Simulation summary

BeSn(BO3)2 in R-3 / MPB, on r2SCAN with the gap of HSE06 / lower wavelength bound of a waveguide's anomalous-dispersion regime: 529 nm